DFT results

| Formula | Case | Theory | Remark | Gibbs energy barrier at 25 °C (largest rise from the reactants or any minimum reached first) [kJ/mol] |
|---|---|---|---|---|
| aqueous-phase reaction of HF, aided by H$_3$O⁺, with the silicon nitride model compound Si(NH$_2$)$_3$-NH$_2$ to break the Si–N bond | 1 M pre-complexed etchant, +3 explicit H2O, associative route, alternative to the lowest route found | LC-ωPBE-D3(BJ)/SMD//B3LYP-D4 | this method missed its lab check; ωB97M-V's Si-N barriers are far below those from measured etch rates | 34.6 |